Computed values

- P substituting for one Ti atom 2.8 Å beneath the Si/Ti-terminated (131) surface of C54 TiSi$_2$, lattice constants ordered a < b < c, phosphorus displaced from the site upon relaxation: rev-vdW-DF2 (remark: metastable, as a structure with a displaced host atom lies lower) height of P above the clean surface's top atoms -1.62 Å, displacement of P from the lattice site 1.44 Å, distance from P to the nearest Si 2.32 Å, distance from P to the nearest Ti 2.34 Å, Bader charge of P -1.02 e, largest displacement of a host atom 1.00 Å
- P in place of one Si atom 6.1 Å below the Si-terminated CoSi2(111) surface: rev-vdW-DF2 height of P above the clean surface's top atoms -6.11 Å, displacement of P from the lattice site 0.02 Å, distance from P to the nearest Co 2.25 Å, distance from P to the nearest Si 2.70 Å, Bader charge of P -0.29 e, largest displacement of a host atom 0.08 Å
- Rh(111) slab with a single P-for-Rh substitution at 4.3 Å depth: rev-vdW-DF2 height of P above the clean surface's top atoms -4.37 Å, displacement of P from the lattice site 0.09 Å, distance from P to the nearest Rh 2.60 Å, Bader charge of P -0.01 e, largest displacement of a host atom 0.03 Å
- P in place of one W atom in the top plane of the W(100) surface: rev-vdW-DF2 (remark: metastable, as the impurity lies lower away from the site) height of P above the clean surface's top atoms -0.28 Å, displacement of P from the lattice site 0.36 Å, distance from P to the nearest W 2.53 Å, Bader charge of P -0.84 e, largest displacement of a host atom 0.32 Å
- P in place of one Ru atom 3.9 Å below the stepped Ru(10-15) surface: rev-vdW-DF2 height of P above the clean surface's top atoms -3.89 Å, displacement of P from the lattice site 0.04 Å, distance from P to the nearest Ru 2.59 Å, Bader charge of P -0.26 e, largest displacement of a host atom 0.07 Å
- P in place of one Co atom 4.0 Å below the ferromagnetic Co(0001) surface: rev-vdW-DF2 height of P above the clean surface's top atoms -4.00 Å, displacement of P from the lattice site 0.03 Å, distance from P to the nearest Co 2.42 Å, Bader charge of P -0.46 e, change in the slab's magnetic moment -2.8 μB, largest displacement of a host atom 0.02 Å
- atomic P on the Ni/Si-terminated NiSi(010) surface, axes b < a < c, 1.7 P atoms/nm², most stable site: rev-vdW-DF2 height of P above the clean surface's top atoms 1.27 Å, distance from P to the nearest Si 2.22 Å, distance from P to the nearest Ni 2.26 Å, Bader charge of P -0.85 e
- one P atom in Cu(110) (substitutional site, top surface layer): rev-vdW-DF2 height of P above the clean surface's top atoms -0.05 Å, displacement of P from the lattice site 0.05 Å, distance from P to the nearest Cu 2.42 Å, Bader charge of P -0.43 e, largest displacement of a host atom 0.06 Å